Task: estimate the DFT-PBEsol result for a sheet of MoReS4.
Answer: density of states within about 0.2 eV of the Fermi level 0.549 states/eV per atom

Q: What does PBE0@PBE give for tetragonal K2SnBr6 (space group P4/mnc) (+2.4% biaxial strain in the (001) plane)?
A: The calculated smallest direct gap is 3.291 eV.

Q: What does DFT-r2SCAN give for ordered Ga0.75Al0.25Sb (space group Cm, monoclinic)?
A: The calculated smallest direct gap is 0.619 eV.

Task: estimate the PBE+rVV10L result for Ge2BiSb3Se8 (space group C222) (remark: doubtful: it includes the strain energy of another functional's geometry).
Answer: formation energy -0.19 eV/atom

Task: estimate the MACE-MPA-0 (machine-learned potential) result for Mn6AgZnN2 (space group P4/mmm).
Answer: elastic constant C44 79.89 GPa

Task: estimate the DFT-r2SCAN result for tin carbide (SnC) (space group P63mc, hexagonal) ((0001) biaxial strain, ε = +1%).
Answer: lattice constant a 3.604 Å, lattice constant c 11.63 Å, density 6.636 g/cm³, mean distance to the nearest neighbour 2.193 Å, shortest distance from Sn to its first shell of neighbours 2.190 Å and longest distance from Sn to its first shell of neighbours 2.201 Å

Task: estimate the DFT-r2SCAN result for LiLaRu2O6 (space group Imm2, orthorhombic).
Answer: magnetic moment 0.40 μB/atom

Q: What does RPBE give for SrO (space group P4/nmm) (remark: doubtful: it relaxed to a cell whose proportions differ from the given one's by over 8%)?
A: The energy relative to the P63/mmc structure is 170.2 meV/atom.

Task: estimate the DFT-PBE result for RbS4I (space group F-43m).
Answer: density 2.453 g/cm³ and lattice constant a 9.734 Å

Q: What does MACE-MPA-0 (machine-learned potential) give for CoNi3SiPb3 (space group Pm, monoclinic) (remark: doubtful: it relaxed to a cell whose proportions differ from the given one's by over 8%)?
A: The shear modulus (Hill average) is 16.54 GPa, the Young's modulus (Hill average) is 46.26 GPa, the Poisson's ratio (Hill average) is 0.398, the longitudinal speed of sound in a polycrystal is 3.097 km/s, the transverse speed of sound in a polycrystal is 1.273 km/s and the elastic Debye temperature is 163.7 K.

Q: What does PET-MAD-S 1.6 (machine-learned potential) give for Nb2WMo2 (space group C2/m)?
A: The volume is 16.7 Å³/atom.

Task: estimate the DFT-PBE result for YAl2 (space group Fd-3m).
Answer: density of states within about 0.2 eV of the Fermi level 0.587 states/eV per atom

Task: estimate the DFT (LDA) result for FePtNi2 (space group Pmmm, orthorhombic) (biaxially strained by +2.4% in the (001) plane, cell otherwise fixed).
Answer: density of states within about 0.2 eV of the Fermi level 1.232 states/eV per atom, mean Fermi velocity 2.419 10⁵ m/s, spin polarisation near the Fermi level -51.99 %, largest spin moment on one atom 2.738 μB, energy relative to the unstrained cell 21.37 meV/atom and mean in-plane stress, positive in tension 11.75 GPa

Q: What does DFT-PBEsol give for antifluorite beryllium carbide (+3% uniaxial deformation along [110], cell otherwise fixed)?
A: The calculated band gap is 0.81 eV.

Task: estimate the DFT-PBEsol result for ordered Hf0.5Ti0.5Si2 (space group Amm2, orthorhombic).
Answer: density 6.283 g/cm³, mean distance to the nearest neighbour 2.521 Å, lattice constant a 3.599 Å, lattice constant b 3.583 Å and mean distance from the Hf site to its 10 nearest neighbours 2.756 Å

Task: estimate the PET-OMAD-S (machine-learned potential) result for ordered In0.5Ga0.5P0.5As0.5 (space group R3m, rhombohedral).
Answer: lowest optical phonon at the zone centre (negative if imaginary) 51.50 cm⁻¹

Task: estimate the PBE+D3(BJ) result for Al4AsP3 (space group P-43m).
Answer: bulk modulus 83 GPa

Task: estimate the GFN1-xTB (tight binding) result for Ti4WC5 (space group R-3m, rhombohedral) (+1% uniaxial strain parallel to [0001]).
Answer: volume 9.6 Å³/atom

Q: What does DFT-PBEsol give for PbSi11 (space group P3m1, trigonal)?
A: The lowest optical phonon at the zone centre (negative if imaginary) is 35.91 cm⁻¹.

Q: What does DFT-PBEsol give for Co4Pd3Ni (space group Amm2, orthorhombic) ((001) biaxial strain, ε = -2%)?
A: The volume is 11.9 Å³/atom.

Q: What does DFT-PBEsol give for ordered Zr0.75Ti0.25O2 (space group I-42m, tetragonal) (biaxially strained by +2% in the (110) plane, cell otherwise fixed)?
A: The mean distance to the nearest neighbour is 1.988 Å, the shortest distance from O to its first shell of neighbours is 1.851 Å and the longest distance from O to its first shell of neighbours is 2.254 Å.

Task: estimate the DFT (LDA) result for magnesium metasilicate (MgSiO3) (space group C2/m, monoclinic).
Answer: shortest distance from Si to its first shell of neighbours 1.592 Å and longest distance from Si to its first shell of neighbours 1.697 Å

Task: estimate the DFT-PBEsol result for ScGaAl2O6 (space group R3, rhombohedral) (+0.5% uniaxial strain parallel to [0001]).
Answer: mean transverse strain -0.100 %

As measured, MnNi3 (phase not stated) has a saturation moment per atom of 1.02 μB.
Q: What does DFT-PBE give for MnNi3 (space group P4/mmm, tetragonal)?
A: The magnetic moment is 0.00 μB/atom.